monoclinic TlNi3ScHf3Te8 in Cm by hybrid DFT (HSE06) -> computed bandgap 0.64 eV
cubic TiSe3O8 in Ia-3 by hybrid DFT (HSE06) -> computed bandgap 3.99 eV
monoclinic TaNb5C6 in C2/m by DFT (r2SCAN) -> computed bandgap 0.00 eV
Hf7TiO16 in P1 by DD-r2SCANH with spin-orbit coupling -> computed bandgap 5.35 eV